{"compound": "AgKO2", "space_group": "Cmcm, #63", "method": "DFT (r2SCAN)", "volume [Å³ per atom]": 18.7}
{"compound": "Tl2Au4YLa", "space_group": "R-3m, #166", "method": "DFT (r2SCAN)", "formation energy [eV per atom]": -0.63}